First-principles data

formula & space group & functional & remark & result \\
\hline
CrRaF4 & No. 140 & r²SCAN+U & - & fluorine electric field gradient (Vzz) 5.66 ×10²¹ V/m²; EFG asymmetry parameter η at the F site 0.36 \\
CsRb2CoCl5 & I4/mcm & r²SCAN+U+rVV10 shifted to the HSE06 gap & - & energy at which direct absorption first reaches 1 per micrometre 4.74 eV; calculated absorption threshold measured from the band-gap energy 0.08 eV; energy at which direct absorption first reaches 10 per micrometre 5.97 eV; α at 589 nm (direct transitions only) 0.00 per μm; photovoltaic efficiency limit of a 0.5 μm film from direct optical transitions 0.0 % \\
Rh6Y5La & No. 71 & DFT (r2SCAN) & - & DOS at the Fermi level 0.51 per eV per atom \\
Ga4Rh4Ca3 & No. 217 & DFT (r2SCAN) & - & wavelength of the reflectance dip 500 nm; reflectance at the dip 43 % \\
PtCa2Sb & No. 11 & r²SCAN+rVV10 & - & average Bader charge of Ca 1.38 e; average Bader charge of Pt -1.71 e; average Bader charge of Sb -1.06 e \\
PdRu & No. 129 & DFT (r2SCAN) & - & spectral width of the indefinite-permittivity range 0.00 eV; average imaginary part of the interband relative permittivity (800–2500 nm) 80 \\
Ca3CoC3N3 & No. 176 & DFT (r2SCAN) & - & electron eff. mass (ab plane) 0.77 mₑ; c-axis electron effective mass 1.4 mₑ \\
PdYbH3 & No. 221 & DFT (r2SCAN) & - & partial DOS of Yb 5d states at EF per eV and Yb atom 0.24; partial DOS of Yb 4f states at EF per eV and Yb atom 0.72; partial DOS of Pd 4d states at EF per eV and Pd atom 0.16; partial DOS of H 1s states at EF per eV and H atom 0.041 \\
Ba2Ca8Mg & P4/mmm & DFT (r2SCAN) & - & ΔHf 0.07 eV atom⁻¹ \\
TmPS & No. 62 & DFT (r2SCAN) & - & first-neighbor distance r(P–P) 2.24 Å; first-neighbor distance r(Tm–S) 2.70 Å \\
MgSb & No. 62 & r²SCAN+rVV10 & - & V/N 27.6 A^3/atom \\
Hf6FeSn2 & P-62m & DFT (r2SCAN) & - & elastic constant C11 194 GPa; elastic constant C12 93.5 GPa; elastic constant C13 93.2 GPa; elastic constant C33 165 GPa; elastic constant C44 91.3 GPa \\
ZnNi4La & No. 65 & DFT (r2SCAN) & - & real part of the relative permittivity at 633 nm -6.8; imaginary part of the dielectric constant at a wavelength of 633 nm 23 \\
AlPS4 & No. 14 & r²SCAN+rVV10 & - & incompressibility 17 GPa \\
Zn9Pd2Mg3 & No. 71 & DFT (r2SCAN) & - & first-neighbor distance r(Zn–Zn) 2.47 Å; first-neighbor distance r(Pd–Zn) 2.64 Å; first-neighbor distance r(Mg–Zn) 2.77 Å; first-neighbor distance r(Mg–Pd) 2.86 Å \\
K2Cu3RuF12 & R-3m & r²SCAN+U & - & net magnetic moment μ 0.17 μB per atom \\
ZrCu4Zn4 & I4/mmm & DFT (r2SCAN) & - & real part of the relative permittivity at 633 nm -4.4; imaginary part of the dielectric constant at a wavelength of 633 nm 25 \\
Ga3SrGe & No. 107 & DFT (r2SCAN) & - & wavelength of the reflectance dip 690 nm; reflectance at the dip 59 % \\
HgSrBr4 & No. 88 & r²SCAN+rVV10 & - & Hg 5d orbital occupancy per atom 10; band center ε_5d − E_VBM of occupied Hg states -5.35 eV; Br 4p orbital occupancy per atom 5.7; band center ε_4p − E_VBM of occupied Br states -1.21 eV \\
YbOs2 & P63/mmc & DFT (r2SCAN) & - & calculated band gap including spin-orbit coupling 0.00 eV \\
Al18Mo2Mg3 & No. 227 & DFT (r2SCAN) & - & elastic constant C11 174 GPa; elastic constant C12 60.3 GPa; elastic constant C44 69.2 GPa \\
V2HgTlBr8 & No. 1 & r²SCAN+U+rVV10 shifted to the HSE06 gap & - & calculated absorption threshold measured from the band-gap energy 1.05 eV; energy at which direct absorption first reaches 10 per micrometre 2.00 eV; α at 589 nm (direct transitions only) 21 per μm; photovoltaic efficiency limit of a 0.5 μm film from direct optical transitions 7.3 % \\
SrSHI & No. 186 & r²SCAN+rVV10 shifted to the HSE06 gap & - & energy at which direct absorption first reaches 1 per micrometre 5.13 eV; calculated absorption threshold measured from the band-gap energy 0.23 eV; energy at which direct absorption first reaches 10 per micrometre 5.60 eV; α at 589 nm (direct transitions only) 0.00 per μm; photovoltaic efficiency limit of a 0.5 μm film from direct optical transitions 0.0 % \\
MgGa2SnAs4 & I-42m & r²SCAN+rVV10 & - & conduction-band effective mass 0.07 mₑ \\
C3H5AgOS2 & No. 14 & r²SCAN+rVV10 & - & elastic constant C11 17.8 GPa; elastic constant C12 11.1 GPa; elastic constant C13 8.6 GPa; elastic constant C22 32.3 GPa; elastic constant C23 12.6 GPa; elastic constant C33 25.4 GPa \\
Ta4CTe5 & No. 12 & DFT (r2SCAN) & - & average imaginary part of the interband relative permittivity (800–2500 nm) 19 \\
GaPd12Sb3 & No. 123 & DFT (r2SCAN) & - & reflectivity (450 nm) 63 %; reflectivity (550 nm) 66 %; reflectivity (633 nm) 64 %; reflectivity (650 nm) 64 % \\
CrCaF5 & No. 14 & r²SCAN+U & - & Nv at room temperature 6.9e+20 per cm³; splitting between the top valence band and the next same-spin band 0.00 eV; ΔE to VB top of opposite spin 2.06 eV \\
Ti2Rb5F12 & No. 1 & r²SCAN+U & - & average volume of rubidium atoms by Bader partitioning 25.9 Å^3; average volume of titanium atoms by Bader partitioning 7.2 Å^3; average volume of fluorine atoms by Bader partitioning 16.4 Å^3 \\
Ba3CuTa2O9 & C2/m & DFT (r2SCAN) & elastically unstable & elastic constant C46 67.5 GPa \\
CrF3 & No. 221 & r²SCAN+U & - & V/N 13.8 A^3/atom \\
CrVHf & No. 74 & DFT (r2SCAN) & - & modulus of the V atomic spin moment with SO coupling 0.32 μB; modulus of the Cr atomic spin moment with SO coupling 2.01 μB \\